Computed values

Within MACE-MPA-0+D3(BJ) (machine-learned potential), a neutral Cd vacancy defect (v_Cd) in CdMgTe2 (space group No. 156) (36-site supercell, all Δμ = 0 relative to the elemental phases) is found to have a formation energy of 1.56 eV.
Within DFT (PBE), a (001)-oriented MnGaGe surface (space group No. 129) (11.7 Å thick film) is found to have a surface energy of 1.07 J/m².